DFT results

formula	space group	case	theory	result
Ba2BC3N3	R3m, no. 160	-	DFT (r2SCAN)	magnetic moment 0.00 μB per atom
BiAgTe2	R-3m, no. 166	element: Ag	PBEsol, harmonic	lowest optical phonon at Γ (negative if imaginary) by PBEsol 62 cm⁻¹; highest phonon at Γ without the LO shift by PBEsol 117 cm⁻¹; lowest phonon among the waves that double the cell (negative if imaginary) by PBEsol -20 cm⁻¹; most imaginary phonon (negative, or 0 if there is none) by PBEsol -20 cm⁻¹; top of the phonon spectrum by PBEsol 132 cm⁻¹
K2NiF4-type Ca2GeO4	I4/mmm	-	hybrid DFT (HSE06)	calculated band gap 5.12 eV
FeVF6	Fm-3m	-	r²SCAN+U	calculated least direct gap 0.84 eV
InTl2LiF6	Fm-3m, no. 225	-	hybrid DFT (HSE06)	calculated band gap 5.07 eV
Sn7Ni3Na6O20	P-1, no. 2	-	r²SCANh	calculated band gap 3.37 eV
Chevrel-phase Mo6SrS8	-	-	DFT (r2SCAN)	density 5.25 g/cm³; energy above competing phases -41 meV/atom; cohesive energy 4.98 eV/atom; states at Fermi level 0.33 per eV per atom
BiTlOF2	Pnma, no. 62	-	hybrid DFT (HSE06)	calculated band gap 3.88 eV
Fe2PbCaO6	R32, no. 155	-	r²SCAN+rVV10	calculated band gap 0.49 eV
Fe8Mn3MgO16	P-4m2, no. 115	-	r²SCAN+U	density 4.80 g/cm³; energy above competing phases 11 meV/atom
spinel WNa2O4	-	-	r²SCANh	calculated band gap 6.67 eV
Fe2HgK2O5	P2/c, no. 13	-	r²SCAN+U	calculated band gap 2.95 eV